Calculated properties

We ran vdW-DF on Li2Mn3TaO8 (C2/m) and found that its formation enthalpy is -2.39 eV per atom. We ran DFT-LDA on Ba3HfNb2O9 (P4/mmm) (remark: doubtful: it includes the strain energy of another functional's geometry) and found that its formation enthalpy is -3.53 eV per atom. We ran revPBE on orthorhombic TiCoIrAl (Pmmm, no. 47) and found that its formation enthalpy is -0.70 eV per atom. When cubic Eu12Rh6Pb (Im-3, no. 204) is calculated with PBE+U, the formation enthalpy is -0.28 eV per atom.